Crystal, Symmetry, Functional, Remark, Excess enthalpy over a mechanical mixture of I4/mmm Nb2Au3 and I4/mmm Ta2Au3 [meV atom⁻¹]
ordered Ta1.5Nb0.5Au3, "Amm2, orthorhombic", DFT (LDA), doubtful: it includes the strain energy of another functional's geometry, -1.794